Formula, Space group, System, experimental value, Functional, Remark, Result
Ta2NbWRu4, P4mm, at 2 GPa, -, r2SCAN, -, a 2.987 Å; c 13.93 Å; theoretical density 13.94 g/cm³; mean nearest-neighbour (NN) spacing 2.693 Å; shortest W–X distance (X in the first shell) 2.633 Å; longest W–neighbour distance in the first coordination sphere 2.987 Å
trigonal Mo₃VN₄, "P3̄m1, no. 164", -, -, PBE, -, a 2.841 Å; c 11.17 Å; theoretical density 8.401 g/cm³; mean nearest-neighbour (NN) spacing 2.142 Å
tetragonal ordered Hf₀.₅Zr₀.₅GeO₄, "I4̄, no. 82", -, -, PBEsol, -, lowest zone-centre optic mode frequency (negative when imaginary) 148.0 cm^-1
monoclinic Sn₄Cu₃Au₄Pd, "C2/m, no. 12", uniaxial strain ε = -1.6% along [010], -, PBE, -, DOS near EF (about ±0.4 eV) 0.351 states/eV per atom; ΔE vs. the undeformed cell 1.567 meV/atom; uniaxial stress (tension positive) -1.492 GPa
rhombohedral ordered Cd₀.₄Hg₀.₆S₀.₆Se₀.₄, "R3m, no. 160", -, -, PET-OMAD-S (machine-learned potential), -, isotropic shear modulus μ (Hill approximation) 14.01 GPa; polycrystalline Young's modulus (Hill) 38.74 GPa; elastic constant C11 75.80 GPa; elastic constant C12 48.75 GPa; elastic constant C13 39.96 GPa; elastic constant C33 86.56 GPa
monoclinic arsenic(III) sulfide, "C2/m, no. 12", -, "As2S3 (orpiment, P21/c): density 3.49 g/cm³ (specific gravity)", PBE+D3(BJ), -, theoretical density 3.988 g/cm³; mean nearest-neighbour (NN) spacing 2.382 Å; a 12.86 Å; b 3.576 Å; c 8.960 Å; conventional unit cell angle β 95.91 degrees
HfZrO4, P21, -, -, PBEsol, -, theoretical density 8.352 g/cm³; mean nearest-neighbour (NN) spacing 2.061 Å; a 5.026 Å; b 5.047 Å; c 5.232 Å; conventional unit cell angle β 90.00 degrees
monoclinic Ni₃IrSi₄, "Pm, no. 6", -, -, LDA, doubtful: it includes the strain energy of another functional's geometry, formation energy from the elements -0.63 eV/atom
trigonal ordered MoS₀.₇₅Se₀.₇₅Te₀.₅, "P3m1, no. 156", (0001) in-plane biaxial strain of +2.4%, -, PBE+D3(BJ), -, calculated electronic band gap 0.00 eV
tetragonal Si₃GeSn₂, "I4̄m2, no. 119", -, -, SevenNet-l3i5 (machine-learned potential), without LO-TO splitting, highest Γ-point phonon frequency 325 cm^-1
Hf2NbTi5Si8, Pmm2, -1.2% biaxial strain in the (010) plane, -, r2SCAN, -, a 3.589 Å; b 7.559 Å; c 9.090 Å; theoretical density 6.154 g/cm³; mean nearest-neighbour (NN) spacing 2.597 Å; shortest Nb–X distance (X in the first shell) 2.653 Å
hexagonal TiKPBr₂, "P6̄m2, no. 187", at the lattice parameters of KHfPBr₂, -, PBEsol, -, DOS near EF (about ±0.2 eV) 0.279 states/eV per atom; isotropic shear modulus μ (Hill approximation) 8.53 GPa; polycrystalline Young's modulus (Hill) 23.11 GPa; elastic constant C11 36.14 GPa; elastic constant C12 31.83 GPa; elastic constant C13 10.83 GPa